{"formula": "In2 Mg1 N4 Sn1", "sg": "Pm", "xc": "MACE-MPA-0 (machine-learned potential)", "formation energy [eV atom⁻¹]": -0.16}
{"formula": "Ni1 Pt3 Si4", "sg": "Cm", "xc": "revTPSS", "remark": "doubtful: it includes the strain energy of another functional's geometry", "formation energy [eV atom⁻¹]": -0.67}
{"formula": "Ca1 O6 Sn1 Sr1 Ti1", "sg": "Pmmm", "xc": "MACE-MPA-0 (machine-learned potential)", "formation energy [eV atom⁻¹]": -2.76}
{"formula": "Ga1 In1 N4 Sc1 Y1", "sg": "Pmm2", "xc": "SevenNet-0 (machine-learned potential)", "formation energy [eV atom⁻¹]": -0.84}
{"formula": "Al1 Ga3 O12 Zn6", "sg": "Pm", "xc": "WC", "remark": "doubtful: it includes the strain energy of another functional's geometry", "formation energy [eV atom⁻¹]": -1.73}
{"formula": "Ge2 Pd3 Pt1 Si2", "sg": "Pm", "xc": "LDA", "formation energy [eV atom⁻¹]": -0.58}
{"formula": "As1 Ca1 O6 Sb1", "sg": "P312", "xc": "MACE-MPA-0+D3(BJ) (machine-learned potential)", "formation energy [eV atom⁻¹]": -2.08}
{"formula": "Bi1 Br3 Ga1 La2", "sg": "P4/mmm", "xc": "PET-OMAD-S (machine-learned potential)", "formation energy [eV atom⁻¹]": -1.06}